| compound | system | theory | remark | result |
|---|---|---|---|---|
| monoclinic (P21/c) HfO2 with Mg on 3.12% of the cation sites and compensating vacancies on 1.56% of the O sites | clamped to the polar phase's (111) plane at +1% biaxial strain, in its own lowest orientation, one quasi-random Hf31MgO63 cell | DFT (r2SCAN) | not checked against measurements | calculated band gap (counting any defect levels) 4.4 eV |
| Ru(0001), with a quarter layer of O in hcp hollows (2×2) | C atom (bonded to 3 H and Pt, and to Ru of the surface) of intact adsorbed Pt(MeCp)Me3, coverage 0.99 per nm² | r2SCAN ΔSCF on r2SCAN+rVV10 geometries | not checked against measurements; partly dissociated, with a bond stretched by over 18% | C 1s core-level shift (CLS) referenced to C bonded to 3 H and Pt in a free MeCpPtMe3 molecule, with the adsorbate-free substrate's work function added -0.34 eV; initial-state part of the C 1s shift (relative to C bonded to 3 H and Pt in gaseous Pt(MeCp)Me3, after adding the adsorbate-free surface's work function) 2.06 eV; final-state (screening) part of the C 1s shift (relative to C bonded to 3 H and Pt in gaseous Pt(MeCp)Me3, after adding the adsorbate-free surface's work function) -2.40 eV |
| [Cu(C2O4)(OH)(H2O)2]- in aqueous media | square pyramidal, doublet, ligand bound by 2 carboxyl O; ligand, in any protonation state: oxalate | ωB97M-V/SMD//B3LYP-D4 with no outer waters | - | Cu partial atomic charge (IAO) 1.41 e; intrinsic atomic orbital charge on the oxalate ligand -1.73 e; mean IAO partial charge on the H₂O ligands 0.06 e; IAO fragment charge of the hydroxido ligand -0.79 e; most positive IAO partial charge among the hydrogen atoms 0.434 e; atomic spin population of copper 0.74 |
| Ti-substituted Hf0.5Zr0.5O2 (monoclinic, P21/c) with a Ti cation fraction of 9.38% | relaxed lattice parameters and positions (zero stress), one Zr15Hf14Ti3O64 SQS, no configurational averaging | DFT (LDA) | - | mean static dielectric constant at fixed strain 20.0; lowest principal static dielectric constant at constant strain 15.9; intermediate principal value of the clamped static dielectric tensor 20.9; highest principal static relative permittivity at constant strain 23.1 |